## reconstructed, initially unterminated m-HfO2(001) with 2 F substituting for each O (2.8 per nm²), recoil ejection of HfF from the surface, kick along the outward surface normal applied to HfF as a unit, bridging ligands included, 4 Hf-O, 1 Hf-F and 1 F-Hf surface bonds, Hf 1.21 Å beneath the topmost atom, 1.06 nm² supercell, T = 0 K
RPBE on r²SCAN geometries results
remark: not checked against measurements
frozen-atom removal energy (to take neutral HfF far away with every atom frozen): 17.74 eV